Computed values

| crystal | space group | case | theory | density of states within about 0.2 eV of the Fermi energy [states/eV per atom] |
|---|---|---|---|---|
| Sr5AgZn4 | P4/mmm | (101) surface, 11.2 Å film | DFT (r2SCAN) | 0.713 |
| Y5GaAl4 | P4/mmm | (110) surface, 7.5 Å film | r²SCAN+SOC | 0.918 |
| (101)-oriented Mg2TaPt3 surface | P4/mmm | 11.1 Å thick film | HISS | 0.344 |
| (110)-oriented La5As4S surface | I4/mmm | 12.1 Å thick film | DFT (r2SCAN) | 0.241 |